DFT results

| Compound | Symmetry | Functional | Result |
|---|---|---|---|
| monoclinic MgZrSi2O7 | C2 | PBEsol | hole eff. mass (directional harmonic avg.) 2.439 mₑ |
| AgZnGa2 | Cmcm | HSE06 | D(E) averaged from about 0.2 eV below to about 0.2 eV above EF 0.260 states/eV per atom |